Simulation summary

strontium tungstate (SrWO$_{4}$), (010) surface slab, thickness t ≈ 12 Å (ordered-cell indices), S substitution at the outermost O sites by WC -> electron affinity 4.42 eV
ordered InAs$_{0.4}$Sb$_{0.6}$ [C2/m], neutral antimony-on-indium antisite defect (site 3 of 3), cell size N$_{atoms}$ = 30 by DFT-PBEsol -> density of states within about 0.4 eV of the Fermi level 0.499 states/eV per atom
NiCuS4 [C2/c], sheet, 2 layers by r2SCAN+rVV10 -> mean distance to the nearest neighbour 2.110 Å, height between the outermost atoms 4.826 Å, mean spacing of the layers 3.304 Å
Ca$_{2}$NbPt$_{3}$Ge$_{4}$ [C222], aluminum incorporated on the germanium sublattice (site 3 of 3), sublattice concentration 1/12 by DFT-HSE06 -> substitution energy 0.74 eV
Y3CuSiS7 [P63], Sb substituting for S (site 2 of 3), 1 in 14 by DFT-HSE06 -> substitution energy 3.82 eV
SrNiCu$_{2}$ [R3m], neutral strontium vacancy, 32 atoms per supercell, pure elements as reference by r2SCAN+rVV10 -> formation energy 2.95 eV
Cu$_{5}$Al (10$\bar{1}$0) surface [P$\bar{6}$2m], thickness t = 11.5 Å by DFT-PBEsol -> work function 4.55 eV
PtAg7 [Fm-3m], neutral Ag vacancy (next to 10 Ag and 2 Pt), 32-atom cell, Pt-rich by DFT-PBEsol -> formation energy 1.17 eV
ordered PbSe$_{0.75}$Te$_{0.25}$ (100) surface [P2$_{1}$/m], thickness t = 10.1 Å by BLYP (remark: doubtful: it includes the strain energy of another functional's geometry) -> surface energy 0.21 J/m2
germanium(II) oxide (GeO) [Pmn2$_{1}$], atomically thin sheet, 4 monolayers by rVV10 -> electron affinity 3.43 eV
PdSiSe$_{3}$ [C2/m] by DFT-HSE06 -> onset of strong absorption (10 per μm) 2.411 eV, reflectance at 589 nm 30.08 %, refractive index at 589 nm 3.429, extinction coefficient at 589 nm 0.041, refractive index at 193 nm 2.316, extinction coefficient at 193 nm 1.828
NaAuO2 [Cmcm], neutral O interstitial, 48-atom cell by DFT-r2SCAN -> computed widest gap near the Fermi level 1.576 eV, computed gap between filled and empty levels 1.576 eV
Gd5Se2O10Br3 [C2/m], Sb substituting for Se, 1 in 4 by DFT-HSE06 -> computed widest gap near the Fermi level 3.361 eV, computed gap between filled and empty levels 1.140 eV, net spin moment of the cell 71 μB, largest spin moment on one atom 6.850 μB
V$_{2}$Mn$_{3}$CoSi$_{2}$ (11$\bar{2}$0) surface [R3m], thickness t = 5.9 Å by DFT-r2SCAN (remark: doubtful) -> work function 4.67 eV
EuZnSbF, (100) surface slab, roughly 8 Å in thickness, outermost Sb sites occupied by P by DFT-PBEsol -> largest spin moment on one atom 6.704 μB
MgTi$_{4}$O$_{8}$ (001) surface [F$\bar{4}$3m], thickness t = 12.6 Å by DFT (LDA) -> density of states within about 0.2 eV of the Fermi level 0.399 states/eV per atom